{"formula": "CoNi2Ga4", "sg": "I4/mmm", "xc": "r2SCAN", "shear modulus [GPa]": 65, "Young's modulus [GPa]": 170}
{"formula": "Ba8SnO6", "sg": "Cmcm", "xc": "r2SCAN", "shear modulus [GPa]": 25, "Young's modulus [GPa]": 64}
{"formula": "SnH6C2P2O6", "sg": "P63", "xc": "r²SCAN+rVV10", "shear modulus [GPa]": 9, "Young's modulus [GPa]": 23}
{"formula": "KHf3N4", "sg": "P63/mmc", "xc": "r²SCAN+rVV10", "shear modulus [GPa]": 104, "Young's modulus [GPa]": 258}
{"formula": "SmNi3Ge3", "sg": "I4/mmm", "xc": "r2SCAN", "shear modulus [GPa]": 54, "Young's modulus [GPa]": 143}
{"formula": "Li2HgAl2S5", "sg": "C2221", "xc": "r2SCAN", "shear modulus [GPa]": 23, "Young's modulus [GPa]": 60}
{"formula": "LiBi7Ni3SeO24", "sg": "P2", "xc": "r²SCAN+U", "shear modulus [GPa]": 62, "Young's modulus [GPa]": 162}
{"formula": "Pd12Cu3Sn4", "sg": "P63/m", "xc": "r2SCAN", "shear modulus [GPa]": 36, "Young's modulus [GPa]": 101}
{"formula": "SrHg4O5", "sg": "I4/m", "xc": "r2SCAN", "shear modulus [GPa]": 22, "Young's modulus [GPa]": 63}
{"formula": "Ba5Ag6C32", "sg": "P2/m", "xc": "r²SCAN+rVV10", "shear modulus [GPa]": 60, "Young's modulus [GPa]": 148}
{"formula": "MgSnO2(OH)2", "sg": "C2/m", "xc": "r2SCAN", "shear modulus [GPa]": 43, "Young's modulus [GPa]": 112}
{"formula": "Be3Ga2Si6O18", "sg": "P6/mcc", "xc": "r2SCAN", "shear modulus [GPa]": 73, "Young's modulus [GPa]": 193}
{"formula": "LiSnP", "sg": "R3m", "xc": "r²SCAN+rVV10", "shear modulus [GPa]": 16, "Young's modulus [GPa]": 41}
{"formula": "MgIr2Al", "sg": "Fm-3m", "xc": "r2SCAN", "shear modulus [GPa]": 121, "Young's modulus [GPa]": 304}
{"formula": "As2P2S7", "sg": "P21/c", "xc": "r²SCAN+rVV10", "shear modulus [GPa]": 6, "Young's modulus [GPa]": 16}
{"formula": "PtSnI6", "sg": "R-3", "xc": "r²SCAN+rVV10", "shear modulus [GPa]": 12, "Young's modulus [GPa]": 31}